elementary step *CoCl → *Co + *Cl on Co(0001) | harmonic transition-state theory on rev-vdW-DF2 (remark: this method missed its lab check on barriers; the saddle has no imaginary mode on a rigid slab) | log10 of the rate constant of the forward reaction in s⁻¹ at 200 °C 10.5 | log10 of the rate constant of the forward reaction in s⁻¹ at 300 °C 10.8 | log10 of the rate constant of the forward reaction in s⁻¹ at 400 °C 11.0 | log10 of the reverse reaction rate per site in s⁻¹ at unit coverages and 300 °C 10.1
acac loss from adsorbed MoO2(acac), giving MoO2* + acac*, on Mo(110), acac: acetylacetonate | harmonic transition-state theory on RPBE//rev-vdW-DF2 (remark: the barrier may be too low, as DFT didn't follow the whole path; an earlier saddle may be higher) | log10 of the rate constant of the forward reaction in s⁻¹ at 200 °C 9.1 | log10 of the rate constant of the forward reaction in s⁻¹ at 300 °C 10.0 | log10 of the rate constant of the forward reaction in s⁻¹ at 400 °C 10.7 | log10 of the reverse reaction rate per site in s⁻¹ at unit coverages and 300 °C 3.9